ScNiSi (100) (Pnma, no. 62) (Sc termination above Ni) was studied in DFT (r2SCAN), where its work function equals 2.69 eV.
Within DFT (r2SCAN), MnCo4Ge6 (101) (I-42m, no. 121) (half a layer of MnGe termination above Ge) is found to have a work function of 4.36 eV.
Within DFT (r2SCAN), Sr2Au4GaSi3 (001) (P-4m2, no. 115) (Sr termination above Si) is found to have a work function of 2.53 eV.
CuAs2 (001) (P21/c, no. 14) (CuAs termination above As) was studied in DFT (r2SCAN), where its work function equals 4.67 eV.
The (001) surface of NiGa5 (I4/mcm) (ending in 2 Ga over Ni) was studied in DFT (r2SCAN), where its work function equals 4.32 eV.
Within DFT (r2SCAN), zeta′-Ag2Ga (0001) (Ag3Ga2 termination above Ag3Ga) is found to have a work function of 4.21 eV.
CsCl-type LaAg (110) (Pm-3m, no. 221) (LaAg termination above LaAg) was studied in DFT (r2SCAN), where its work function equals 2.84 eV.
Within DFT (r2SCAN), Ce2Pd2Cd (201) (P4/mbm, no. 127) (half a layer of Cd termination above Ce) is found to have a work function of 2.91 eV.